| compound | symmetry | case | theory | remark | result | expt. |
|---|---|---|---|---|---|---|
| SnGe | Pmma | - | BLYP | - | volume 32.5 A^3/atom | - |
| IrRh8RuV2 | C2/m | shear strain of +1.2% between the [100] and [010] directions | PBEsol | - | electronic DOS in a window of about ±0.4 eV centered on the Fermi energy 0.924 states/eV per atom; E_strain 1.361 meV atom⁻¹; shear stress τ 2.737 GPa | - |
| BaPb5 | P6/mmm | - | rev-vdW-DF2 | - | formation energy per atom -0.26 eV per atom | - |
| AlAs4In5P2 | P4mm | +1% strain applied along the [110] axis | PBEsol | - | unit-cell parameter a 3.928 Å; c-axis lattice parameter 16.62 Å; D_calc 6.235 g/cm^3; mean NN distance 2.683 Å; minimum first-shell distance around Al 2.542 Å; first-shell Al bond distance (max.) 2.794 Å | - |
| MnFe8Ni3 | Pmmm | - | PBEsol+SOC | - | magnetic moment per atom 2.17 μB/atom | - |
| Mg2PbTi | P4/mmm | same cell size and shape as Mg2TiHg | r2SCAN | - | elastic tensor component C13 49.80 GPa; elastic tensor component C33 153.2 GPa; elastic tensor component C44 61.49 GPa; ν_VRH 0.245; longitudinal sound speed in the polycrystalline material 4.996 km/s; speed of sound (shear waves, polycrystal) 2.905 km/s | - |
| IrPt | Pm-3m | - | PBEsol | - | electronic DOS in a window of about ±0.2 eV centered on the Fermi energy 1.529 states/eV per atom; mean carrier speed at the Fermi energy 3.568 10⁵ m/s; relative energy E_rel (reference: I41/amd structure) 353.2 meV atom⁻¹ | - |
| Sc3Au2Zn | P4/mmm | - | SevenNet-l3i5 (machine-learned potential) | - | lowest zone-center optical phonon frequency (negative if imaginary) 51.93 1/cm | - |
| Pt2SnGeSe2 | P21 | - | r2SCAN | - | volume 19.8 A^3/atom | - |
| Ge12PbSn3 | P3m1 | +0.5% strain applied along the [11-20] axis | PET-OMat-S (machine-learned potential) | - | E_strain 0.109 meV atom⁻¹; uniaxial stress σ (positive in tension) 0.308 GPa | - |
| Be2Cd3SSe4 | I-4m2 | biaxially strained by +1.5% in the (001) plane | r2SCAN | - | volume 23.4 A^3/atom | - |
| Ir3Pd | Pmmn | same cell size and shape as Co3Pd | HSEsol | - | calculated band gap Eg 0.00 eV | - |
| ordered Ga0.8Al0.2P | I-4m2 | P = 6 GPa | CHGNet 0.3.0 (machine-learned potential) | - | volume 19.6 A^3/atom | - |
| Rh2Al3In3 | Pmc21 | - | PBEsol | - | volume 18.1 A^3/atom | - |
| Ca2OS | Pmma | - | WC | - | volume 18.0 A^3/atom | - |
| CdPb4S5 | Immm | - | PBEsol | - | hole eff. mass (directional harmonic avg.) 0.359 m0 | - |
| HgTe3Zn2 | P1 | - | r2SCAN | - | volume 27.8 A^3/atom | - |
| Mo2ReS8V | Imm2 | biaxially strained by +1.2% in the (010) plane | rev-vdW-DF2 | - | calculated band gap Eg 0.43 eV | - |
| NV6Zn2 | P4/mmm | same cell size and shape as Ni6Zn2N | r2SCAN | - | mean NN distance 2.154 Å; average first-shell bond length around the V site 2.397 Å | - |
| Ge2Ni3Si2Zr | Pm | shear strain of +1.8% between the [010] and [100] directions | optB88-vdW | - | electronic DOS in a window of about ±0.2 eV centered on the Fermi energy 0.392 states/eV per atom | - |
| Al4Co5Pb | P4/mmm | - | r2SCAN | doubtful | volume 12.6 A^3/atom | - |
| GeSe3Ti | R-3 | P = 3 GPa | HSE06+D3(BJ) | doubtful: a missing or small moment may come from starting with too little spin, or none | magnetic moment per atom 0.00 μB/atom | - |
| MgTe | Fm-3m | -0.5% uniaxial strain along [001] | CHGNet 0.3.0 (machine-learned potential) | - | E_strain 0.071 meV atom⁻¹; uniaxial stress σ (positive in tension) -0.164 GPa | - |
| gamma''-NbNi3 | I4/mmm | +1.5% biaxial strain in the (001) plane | r2SCAN | - | unit-cell parameter a 3.659 Å; c-axis lattice parameter 7.298 Å; D_calc 9.142 g/cm^3; mean NN distance 2.584 Å; minimum first-shell distance around Ni 2.584 Å; first-shell Ni bond distance (max.) 2.587 Å | unstrained NbNi3 (γ'' (body-centred tetragonal), I4/mmm): a = 3.624, c = 7.406 Å |
| P4ScZr | P6/mmm | - | PBEsol | without LO-TO splitting | highest Γ-point phonon frequency 266 1/cm | - |
| MnP-type AsMo | - | +1.5% strain applied along the [010] axis | HSE06 | - | calculated band gap Eg 0.00 eV | - |
| MoRu4Co3 | Cmm2 | - | r2SCAN | - | first-shell Co bond distance (max.) 2.715 Å | - |
| Zr6WPd | I4/mmm | on the lattice of Nb6WPd | r2SCAN | - | electronic DOS in a window of about ±0.2 eV centered on the Fermi energy 1.128 states/eV per atom; Voigt–Reuss–Hill shear modulus 46.74 GPa; Hill-averaged Young's modulus 130.1 GPa; elastic tensor component C11 265.9 GPa; elastic tensor component C12 161.7 GPa; elastic tensor component C13 177.2 GPa | - |
| CuRuScSn | F-43m | - | HSE06 | - | calculated band gap Eg 0.00 eV | - |
| C7Ge9 | P3m1 | - | rev-vdW-DF2 | - | formation energy per atom 0.72 eV per atom | - |
| Ti5MoCu4 | P4/mmm | - | r2SCAN | - | formation energy per atom -0.10 eV per atom | - |
| Ti8Co | I4/mmm | at 12 GPa | r2SCAN | - | unit-cell parameter a 9.511 Å; c-axis lattice parameter 2.942 Å; D_calc 5.515 g/cm^3; mean NN distance 2.618 Å; Co-site bond length averaged over the 14 nearest neighbours 2.797 Å | - |